formula & system & method & remark & E_vac − E_CBM [eV] \\
\hline
CdSn3O4 & 2D form, same cell size and shape as PbSn3O4 & HSE06@PBE & doubtful & 2.58 \\
NaAlI4 & sheet & PBE & - & 4.16 \\